Compound & Case & Theory & Remark & Result \\
\hline
short-circuited thin-film capacitor of (001)-oriented P4mm KNbO3 contacted by the SrO planes of two SrMoO3(001) electrodes & 17 cation planes thick, ending in NbO2, cubic perovskite SrMoO3 strained to fit the film, started as one domain, polarity named as it started, planes counted from the interface that the polarization points away from & r2SCAN+rVV10 & not checked against measurements; the film split into two opposed domains, so its polarization and field are only means & out-of-plane polar cation-anion offset in cation plane 13 -0.08 Å; out-of-plane polar cation-anion offset in cation plane 14 -0.07 Å; out-of-plane polar cation-anion offset in cation plane 15 -0.13 Å; out-of-plane polar cation-anion offset in cation plane 16 -0.12 Å; out-of-plane polar cation-anion offset in cation plane 17 -0.19 Å \\
Si interface diffusion at the Mo(110) ∥ β-Si3N4(0001) CSL interface & surface cell ratio 15:2, misorientation 19.5°, ε1 = 3.6% and ε2 = 1.5% in Si3N4 & DFT (r2SCAN) & this method missed its lab check; an idealized interface & activation energy including any defect formation (along [-111]) 3.74 eV; activation energy including any defect formation (along [1-12]) 3.74 eV; activation energy in the easiest direction minus the bulk's -0.50 eV; activation energy in the easiest direction minus the bulk's, plus the segregation energy -1.17 eV \\